DFT results

low-cristobalite SiO2(101) with 4.9 single silanol groups per square nanometre, reaction O-BCl2* + H2O + H2O → O-BCl(OH)* + HCl + H2O (co-reactant's ligand exchange; following O-H* + BCl3 → O-BCl2* + HCl; the grafted B is bonded to one O of the surface), slab model with a 1.63 nm² lateral cell | ωB97M-V//r2SCAN+rVV10 with a CCSD(T) cluster correction (remark: not checked against measurements) | co-adsorption energy of both molecules before reaction (negative if bound): -1.52 eV | reaction energy (from the separated reactants to the separated products): -0.52 eV | reaction energy (from the separated reactants to the adsorbed products, before desorption): -1.31 eV | desorption energy of both gaseous products: 0.79 eV